- cubic TiC: revPBE density of states within about 0.4 eV of the Fermi level 0.156 states/eV per atom
- SrPb3 [No. 221]: SCAN (remark: doubtful) density of states within about 0.4 eV of the Fermi level 0.471 states/eV per atom